formula & space group & case & theory & remark & formation energy from the elements [eV per atom] & experiment \\
\hline
TmFe9Cu2 & R-3m & - & DFT-PBE & - & 0.12 & - \\
TiZrO4 & P-4m2 & - & SevenNet-l3i5 (machine-learned potential) & - & -3.05 & TiZrO4 (Pbcn): formation enthalpy = -2024.1 kJ/mol, or -3.4964 eV/atom (298 K) \\
Sn4S5Se3 & Pm & Pm order with 33% unlike pairs & r²SCAN+D3(BJ) & - & -0.52 & - \\
HfO6Pb2Ti & Fm-3m & - & MACE-MPA-0 (machine-learned potential) & - & -2.57 & - \\
Al2Ba3Pb2 & Immm & - & PET-MAD-S 1.6 (machine-learned potential) & - & -0.60 & - \\
Al2La3O9Ti & P4/mmm & - & DFT-PBEsol & doubtful: it includes the strain energy of another functional's geometry & -3.38 & - \\
Al2As2GaN & Imm2 & - & PET-OMAD-S (machine-learned potential) & - & -0.46 & - \\
InAlAsSb & P3m1 & - & PET-MAD-S 1.6 (machine-learned potential) & - & -0.34 & - \\
C4GeSi3Sn2 & Cm & - & DFT (LDA) & doubtful: it includes the strain energy of another functional's geometry & 0.47 & - \\
zirconium orthosilicate & F-43m & - & DFT-r2SCAN & - & -3.20 & ZrSiO4 (zircon, I41/amd): formation enthalpy = -2023.8 kJ/mol (298 K) \\
Mo2NbS3Se3 & P3m1 & - & PBE+D3(BJ) & - & -0.90 & - \\
WMoSSe3 & P3m1 & - & PBE+D3(BJ) & - & -0.72 & - \\
Cs2GaI6Li & P4/mmm & - & MACE-MPA-0 (machine-learned potential) & - & -1.12 & - \\
Cd3MgS4 & Pm & - & PET-OMat-S (machine-learned potential) & - & -0.84 & - \\
NbO6Pb2Zr & P4/mmm & - & LAK & doubtful: it includes the strain energy of another functional's geometry & -2.50 & - \\
Al3As2Sb & P2/m & - & DFT-PBEsol & - & -0.11 & - \\
Ba2O6SnZr & P4/mmm & - & DFT-r2SCAN & doubtful: it includes the strain energy of another functional's geometry & -3.08 & - \\
CTaW2 & R-3m & - & SCAN & doubtful: it includes the strain energy of another functional's geometry & 0.10 & - \\
N2TaTi & P-6 & - & DFT-PBE & - & -1.29 & - \\
Cd8Gd3Ir4 & Fm-3m & - & PBE+U & - & -0.24 & - \\
LaNb2O8Y & C2 & - & DFT-r2SCAN & doubtful: it includes the strain energy of another functional's geometry & -3.42 & - \\
AsO6PbSb & P312 & - & MACE-MPA-0 (machine-learned potential) & - & -1.52 & - \\
TaNbC2 & P4/mmm & - & DFT-PBE & - & -0.64 & - \\
Cs2Se3Sn & C2/m & - & MS2 & - & -1.03 & - \\
BiO7RbV2 & Pmc2_1 & - & PBE+U & - & -2.20 & - \\
MgO2Sn & P4mm & - & PBE+D3(BJ) & - & -1.81 & - \\
C3HfTa2 & Immm & - & DFT (LDA) & doubtful: it includes the strain energy of another functional's geometry & -0.81 & - \\
WMoPt2 & Pmm2 & - & DFT-r2SCAN & - & -0.30 & - \\
Ge2GaSb3Se8 & C222 & - & MACE-MPA-0 (machine-learned potential) & - & -0.19 & - \\
Ge2SbScSe5 & P3m1 & - & DFT (LDA) & doubtful: it includes the strain energy of another functional's geometry & -0.63 & - \\
AlCu & Fd-3m & - & PET-MAD-S 1.6 (machine-learned potential) & - & -0.07 & AlCu (C2/m): formation enthalpy = -9.8 kcal/mol (298 K) \\
InNa3O2 & Pmmm & - & DFT-PBEsol & - & -0.93 & - \\